Computed values

rutile germanium(IV) oxide, substitutional N on the O site, total spin moment of 0 μB in the +5 charge state and 1 μB in the +4 charge state, with a metastable structure in the +5 charge state by HISS (remark: it has rearranged away from the named sites; the same atoms are lower as another defect; an unsure charge correction; this method missed its lab check) → (+5/+4) charge transition level above the VBM 0.56 eV, (+5/+4) charge transition level below the CBM 4.48 eV
gallium monoarsenide (GaAs), Ga vacancy complexed with substitutional Si on the Ga site, 0 charge state, S = 1, near-C1 symmetry by DFT-HSE06 (remark: the ground state is unsure) → net unpaired spin on all arsenic atoms combined 1.74 electrons, net unpaired spin on all gallium atoms combined 0.25 electrons, net unpaired spin on all silicon atoms combined 0.01 electrons
the aqueous cleavage of the Si-Br bond of Si(SiH3)3-Br (a cluster model of silicon after a halogen's etch) by HF, 6 further explicit waters, etchant at 1 mol/L, associative path by r²SCAN-D4/SMD//B3LYP-D4 (remark: this method missed its lab check) → ΔG(separated reactants → intermediate adduct) at 25 °C -0.4 kJ mol⁻¹, Gibbs free energy change from the separated reactants to the product complex at 25 °C -17.3 kJ mol⁻¹
HfO2:(Mg,Mo) in the polar Pca2₁ phase, on 6.25% and 6.25% of cation sites respectively, zero external stress, one special quasi-random Hf28Mg2Mo2O64 cell, domain-wall-free switching with interchange of the spacer and polar layers by DFT-r2SCAN (remark: the same calculation in r2SCAN+rVV10 missed its lab check; another path to the same state is lower; real films switch at far lower fields) → E_c,int from the path's maximum slope, forward direction 20.9 MV/cm, intrinsic switching field from the maximum slope of the energy path, backward 16.1 MV/cm
zinc-blende SiGe in F-43m, Zn on Si's site, an ordered alloy, charge -1, spin 1/2, about Cs symmetry, nucleus: Si with 4 Ge at 2.40 Å, 6.02 Å from the atom with the most spin, mean of 2 alike by r²SCAN on HSE06 geometries (remark: probably depends on the cell's size) → Voronoi spin population of the atom 0.012 electrons
α-cristobalite SiO2(101) with 4.9 single silanols per nm², reaction O-H* + Ge2H6 → O-GeH3* + GeH4 (first ligand exchange; GeH3 = germyl), 1.63 nm² cell by r²SCAN+rVV10 (remark: not checked against measurements) → energy of adsorption of the unreacted species (exothermic taken as negative) -0.36 eV, reaction energy from separated reactants to separated products 0.02 eV, energy of the separated products relative to the separated reactants for the best site identified -0.05 eV, ΔE (separated reactants → adsorbed products, before desorption) -0.21 eV, energy of desorption of the volatile reaction product 0.23 eV
amorphous Hf2Si2O5N2, reaction Hf-O + H2 → Hf-H + H-O of one molecule with one Hf-O bond, at one 2.11 Å bond picked as typical, with the attacked Hf bonded to 4 O and 2 N, and the leaving O to 1 Si and 2 Hf at angles of 97° and 100° to the bond by PBE0-D3(BJ) on r²SCAN+rVV10 geometries (remark: not checked against measurements; a learned potential made the glass; other bonds change too; the search is unsure in glasses with a metal) → insertion energy of the intact molecule from the gas phase to a site beside the bond in the empty glass 0.23 eV
ditantalum carbide (Ta2C) in P-3m1, substitutional Rh on the C site, rich limits from the elemental reference phases or the onset of spontaneous vacancy formation, neglecting secondary compound phases by DFT-r2SCAN (remark: not checked against measurements) → dissolution energy of Rh from bulk Rh (Ta-rich) 4.28 eV, dissolution energy of Rh from bulk Rh (C-rich) 6.47 eV
reaction Rh(EtCp)(cod)* + O* → Rh(EtCp)* + cyclo[CH(O)CH2CH2CHCHCH2CH2CH]* on Rh(211) precovered with 7.9 O per nm², 1.78 nm² cell, cod: 1,5-cyclooctadiene by optB88-vdW//rev-vdW-DF2 (remark: the same calculation in rev-vdW-DF2 missed its lab check on clean surfaces' barriers; the layer rearranges into a higher form than its reference, and a lower one may exist; the barrier may be too high, as the path starts above the reactants' lowest state; only an estimate, as no saddle converged) → activation energy relative to the separately adsorbed reactants 2.23 eV
(10-10)-oriented β-phase Si3N4 with 3 Br in place of each of 2.3 N atoms per nm² of its originally bare surface, surface area of 1.32 nm² per cell by r²SCAN+rVV10 (remark: a rebuilt layer, which a real surface needn't reach) → valence band edge of the top half of the slab, referenced to the vacuum level -5.45 eV, lowest unoccupied eigenvalue of the upper half of the slab, aligned to the vacuum level -2.43 eV
SiCl2F2 adsorbed on the Co/Si-terminated CoSi2(110) surface by rev-vdW-DF2 → ΔZPE_ads 0.02 eV, total net Bader charge summed over the adsorbate atoms -0.04 e, work function change upon adsorption at one adsorbate per 1.21 nm² -0.09 eV, highest-frequency harmonic mode of the adsorbate 946 cm⁻¹
the reaction W(CH3)6(g) + 12 O3(g) → W(s) + 6 CO2(g) + 9 H2(g) + 12 O2(g) by ωB97M(2) with measured sublimation enthalpies (remark: the same calculation in ωB97M-V missed its lab check) → ΔH_298K for the reaction -48.50 eV
amorphous InGaZnO4 with a low mass density of 5.53 g cm⁻³, Zn atom (bonded to 4 O; to 5 O without the defect; 3.73 Å from the defect) at an O vacancy with one H 2.5 Å away (charge -1; as H on metal; the missing O was bonded to 4 In; the metals nearest to the vacant site are In at 1.9 Å, In at 2.0 Å, In at 2.5 Å, In at 2.7 Å and Ga at 3.6 Å) by HSE06 on r²SCAN geometries (remark: such values missed their lab check; a learned potential made the glass; metals trap two of the electrons, and in HSE06 such forms are almost never as stable as charge +1; includes a lasting rearrangement of the glass) → C_Q (e²qQ/h) of ⁶⁷Zn 13.5 MHz
the reaction Mo(NH2)Cl5* + H* → Mo(NH2)Cl4* + HCl* on Mo/N-terminated β-Mo2N(001) by rev-vdW-DF2 (remark: this method missed its lab check; a much lower path may exist; only an estimate, as no saddle converged) → activation energy relative to the separately adsorbed reactants 1.35 eV
the reaction CHCO* → CH* + CO* on Ir(100) by RPBE//rev-vdW-DF2 (remark: not checked against measurements) → reaction energy with each species adsorbed separately -1.40 eV
the reaction SiHI* → SiI* + H* on Mo/Si-terminated tetragonal MoSi2(110) by RPBE//rev-vdW-DF2 (remark: not checked against measurements) → reaction energy with each species adsorbed separately -0.13 eV
Sb on Ti's site in amorphous Ti38B25N37, mean over sites by DFT-r2SCAN (remark: a learned potential made the glass) → net atomic charge of Sb from Bader analysis 0.49 e, Sb Bader volume 20.6 Å³, magnetic moment on Sb 0 μB, distance from Sb to its nearest neighbor 2.15 Å
parallel bilayer of CdI2-type ZnBr2 on HfSe2 in AbC CaB stacking, stacking sequence read from the bottom up, capital letters denote anions, lattice-matched by strain by DFT (LDA) (remark: not checked against measurements) → interlayer sliding energy measured from the AbC AbC registry 59.23 meV per unit cell, interlayer gap Δz between the interfacial atomic planes 3.658 Å, electrostatic potential jump from the vacuum below to the vacuum above 143.6 mV
SiHCl3 adsorbed on monolayer WSe2 (freestanding), adsorbed without dissociation, 0.66/nm² by rev-vdW-DF2//r²SCAN+rVV10 (remark: not checked against measurements) → E_ads (negative for stable adsorption) -0.34 eV
gaseous PH2(OtBu), name: (tert-butoxy)phosphine by G0W0@ωB97X-D3(BJ)//ωB97X-D3(BJ) → electron binding energy of occupied level 13, numbered downward from the highest with degenerate levels taken together 18.3 eV
S_Al defect in the topmost plane of the Al-terminated (100) surface of NiAl by BEEF-vdW on rescaled rev-vdW-DF2 geometries (remark: the same calculation in rev-vdW-DF2 missed its lab check on pure metals; metastable, as the impurity lies over 1 eV lower away from the site) → E_seg (vs. equivalent site 5.7 Å deep, negative when this site is preferred) -2.45 eV
adsorbate-free Si(100) with buckled Si-Si dimers in a p(2×2) arrangement, Cl atom (bonded to Mo) of intact adsorbed MoO2Cl2, surface concentration Γ = 0.85 nm⁻² by r²SCAN ΔSCF on r²SCAN+rVV10 geometries (remark: not checked against measurements; at best metastable, as a reacted form is lower; less sure, as electrons probably drifted into a level that the hole pulls down) → Cl 2p3/2 BE shift (reference: Cl attached to Mo in MoO2Cl2 vapor) -2.54 eV, final-state relaxation contribution to the Cl 2p3/2 chemical shift from chlorine bonded to molybdenum in the free MoO2Cl2 molecule -2.16 eV
Li-Nb codoped zincblende GaN with 16.7% and 16.7% of the cations replaced, respectively, fully relaxed Ga32Li8Nb8N48 supercell, one special quasi-random structure by HSE06 on r²SCAN+rVV10 geometries (remark: this method missed its lab check) → calculated energy band gap (counting any defect levels) 1.7 eV
clean (10-10)-oriented AlN surface, surface Al atom (bonded to 3 N, and to As of the adsorbate; level with the adsorbate-free surface's top heavy atom; one of 2 alike) beside reacted AsH3 (split into AsH2 (on Al) and H (on N)), surface concentration Γ = 1.08 nm⁻² by r²SCAN ΔSCF on r²SCAN+rVV10 geometries (remark: its lab check passed, but had no case like this; other products may be lower) → Al 2p3/2 binding energy shift relative to the substrate peak 0.21 eV, initial-state part of BE(Al 2p3/2) − BE(substrate Al 2p3/2) 0.28 eV, core-hole screening contribution to the Al 2p3/2 BE shift relative to the substrate signal -0.07 eV